- Hf2ZrNbO8 (space group No. 21): GGA-PBE lattice parameter a 5.679 Å, cell length b 10.47 Å, unit cell dimension c 5.677 Å, volumetric mass density 6.583 g/cm3, mean nearest-neighbour (NN) spacing 2.054 Å, mean bond length at the Hf site for 6-fold coordination 2.089 Å
- IrPdGe (space group No. 129), Co incorporated on the Pd sublattice, 1 in 8: GGA-PBEsol electronic density of states near the Fermi level (within about 0.4 eV) 0.689 states/eV per atom, spin polarization near E_F -16.12 %, net magnetic moment of the simulation cell (spin only) 2.695 μB, maximum site-projected spin moment 1.933 μB
- ordered Cs0.5K1.5AgBi (space group No. 6): PET-OMat-S (machine-learned potential) v_t (polycrystal) 1.097 km/s, elastic Debye temperature θ_D 107.2 K
- PtSeTe (space group No. 156): LDA electronic density of states near the Fermi level (within about 0.4 eV) 0.339 states/eV per atom